Within RPBE//r²SCAN+rVV10, the reaction Hf* + F* + CH4(g) → Hf(CH3)* + HF(g) at the added Hf atom (originally bonded to 6 F) on HfF4(100) with one added HfF4 unit (1.52 nm² cell) (remark: not checked against measurements) is found to have a ΔE of ligand uptake of 2.36 eV.
the gas-phase dissociation NiCl2(py)⁺ → NiCl2 + pyridine⁺ (py: pyridine) was studied in ωB97M-V//ωB97X-D3(BJ) (remark: not checked against measurements; a ground state's spin is unsure; spin-contaminated), where its E_diss at 0 K equals 0.99 eV.
a vacancy of Hf beside a vacancy of S in free-standing monolayer 1T-HfS2 was studied in HSE (remark: one charge is never the lowest in HSE06 (negative U); such values missed their lab check), where its acceptor level (-/0) above Ev equals 1.98 eV, its acceptor level (-/0) below Ec equals 0.20 eV, its ε(0/-1) vs. vacuum equals -5.07 eV, its double acceptor level (2-/-) above Ev equals 1.34 eV, its double acceptor level (2-/-) below Ec equals 0.84 eV and its ε(-1/-2) vs. vacuum equals -5.72 eV.
Within TASK on r²SCAN geometries, 4H-SiC (P63mc) with N on 0.781% of the C sites (3.8×10²⁰ cm⁻³) (periodic array of neutral dopants, site beside 4 Si (hexagonal), at the undoped r2SCAN lattice, site symmetry 3m, no spin-orbit coupling) (remark: the same calculation in HSE06 missed its lab check; another form is close in energy, and other methods may prefer it) is found to have a calculated band gap change of the undoped host at the same electron concentration in a jellium background of -0.010 eV, an optical effective mass of the undoped host with the same number of electrons added in a jellium background of 0.390 mₑ and a bare free-carrier plasmon energy of the impurity-free host with the same number of added electrons in jellium of 1.16 eV.